DFT results

With PBE, we obtain for the (111) surface of Pd (palladium) in Fm-3m, cubic (4.5 Å film) a mean density of states in a window of roughly ±0.2 eV centred on EF of 2.486 states/eV per atom. Calculations on a (001)-oriented film of Co3Pd2 (about 8 Å thick ({210} on the underlying cubic axes), with Ni for the outermost Pd) with WC yield a mean density of states in a window of roughly ±0.2 eV centred on EF of 1.336 states/eV per atom, a near-EF spin polarization of -75.78 % and a largest on-site spin moment of 1.868 μ_B. With r2SCAN+rVV10, we obtain for the (110) surface of MnPtSb in F-43m (6.6 Å film) (remark: doubtful) a mean density of states in a window of roughly ±0.2 eV centred on EF of 0.346 states/eV per atom and a near-EF spin polarization of 25.91 %. Calculations on L21 NbNi2Al with PBEsol yield a mean density of states in a window of roughly ±0.2 eV centred on EF of 0.628 states/eV per atom and an average band velocity magnitude at EF of 3.219 10⁵ m/s. With PBE, we obtain for a (110)-oriented film of MgO (magnesium oxide) (about 8 Å thick, with Cu for the outermost Mg) a mean density of states in a window of roughly ±0.2 eV centred on EF of 0.483 states/eV per atom. Calculations on the (110) surface of β1-NiZn in P4/mmm (9.4 Å film) with PBEsol (remark: doubtful) yield a mean density of states in a window of roughly ±0.2 eV centred on EF of 0.444 states/eV per atom. Calculations on Ga2AsBi in R3m with PBEsol yield a mean density of states in a window of roughly ±0.2 eV centred on EF of 0.107 states/eV per atom. Calculations on 3C-silver(111) (16.8 Å film) with SCC-DFTB (tight binding) yield a mean density of states in a window of roughly ±0.2 eV centred on EF of 0.335 states/eV per atom. With rev-vdW-DF2, we obtain for BiSb3Te6 in Cm, monoclinic (remark: doubtful) a mean density of states in a window of roughly ±0.2 eV centred on EF of 0.057 states/eV per atom. With PBE, we obtain for TaWO4(100) in Cmmm, orthorhombic (14.0 Å film) a mean density of states in a window of roughly ±0.2 eV centred on EF of 0.467 states/eV per atom. Calculations on AuAgSn2(10-10) in P-3m1, trigonal (11.2 Å film) with PBE yield a mean density of states in a window of roughly ±0.2 eV centred on EF of 0.493 states/eV per atom. Calculations on MgCuO2(001) in I41/amd, tetragonal (6.8 Å film) with PBE yield a mean density of states in a window of roughly ±0.2 eV centred on EF of 0.412 states/eV per atom. Calculations on WFeCo2P2(100) in Pmn21, orthorhombic (5.4 Å film) with PBEsol yield a mean density of states in a window of roughly ±0.2 eV centred on EF of 0.943 states/eV per atom, a near-EF spin polarization of -0.26 % and a largest on-site spin moment of 1.440 μ_B. Calculations on Ru2Si(001) in Pnma, orthorhombic (7.4 Å film) with PBE yield a mean density of states in a window of roughly ±0.2 eV centred on EF of 0.954 states/eV per atom. With r2SCAN, we obtain for Ta2Nb2CN3(11-20) in P3m1, trigonal (6.0 Å film) a mean density of states in a window of roughly ±0.2 eV centred on EF of 0.515 states/eV per atom. With PBEsol, we obtain for the (10-10) surface of TiTaC2 in R-3m (4.5 Å film) a mean density of states in a window of roughly ±0.2 eV centred on EF of 0.714 states/eV per atom.